Calculated properties

r2SCAN predicts that tetragonal AgMg3Pt2 in P4/mmm has a bare conduction-electron plasma energy E_p of 6.67 eV, a minimum unscreened plasma energy over polarizations of 6.27 eV, an energy of the lowest plasmon mode of 14.65 eV, a plasmonic quality factor −ε_1/ε_2 at 633 nm of 1.3, a solar absorptance of an opaque sample of 24 % and a light transmittance τ_v of a 10 nm layer of 33 %.

r2SCAN predicts that monoclinic IrRh2RuSe8 in P2/m has a bare conduction-electron plasma energy E_p of 3.22 eV, a minimum unscreened plasma energy over polarizations of 3.11 eV, an energy of the lowest plasmon mode of 21.71 eV, a solar absorptance of an opaque sample of 55 %, a light transmittance τ_v of a 10 nm layer of 25 % and an energy width ΔE of the hyperbolic window of 0.00 eV.